DFT results

Formula  Symmetry  System  Method  Result
Ti  P6/mmm  +1% uniaxial strain parallel to [11$\bar{2}$0]  PBE  density of electronic states g(E) within roughly 0.2 eV on either side of the Fermi level 0.983 states/eV per atom; Fermi-surface average of v$_{F}$ 2.150 10⁵ m/s; E(ε) − E(0) 0.829 meV/atom; uniaxial stress σ (positive in tension) 1.557 GPa
Ga1 In1 S3  C2/m  -  PBEsol  VRH shear modulus G 20.04 GPa; Hill-averaged Young's modulus 54.38 GPa; Poisson's ratio (Hill) 0.356; polycrystalline P-wave velocity 4.500 km/s; v$_{t}$ (polycrystal) 2.125 km/s